Calculated properties

Within HSE06 ΔSCF on r2SCAN+rVV10 geometries, a Cl atom (in Cl3Ge; bonded to Ge) of reacted GeCl4 (split into Cl3Ge (on Hf and O) and Cl (on Hf)) on clean m-HfO2(-111) (coverage = 0.76/nm2) (remark: not checked against measurements; other products may be lower) is found to have a Cl 2p3/2 core-level shift (CLS) from the line of Cl bound to Ge in gas-phase GeCl4 of -0.83 eV.
A Cl atom (in Cl4W; bonded to W) of the adsorbed product of the step WCl5 → WCl4* + Cl* on clean (0001) surface of cobalt (coverage = 1.19/nm2) was studied in RPBE ΔSCF on r2SCAN+rVV10 geometries (remark: not checked against measurements; the program warned about the relaxation's electronic state; the product may have lower forms), where its Cl 2p3/2 binding energy shift relative to Cl bonded to H in gas-phase HCl (work function of the adsorbate-free surface added) equals -4.35 eV.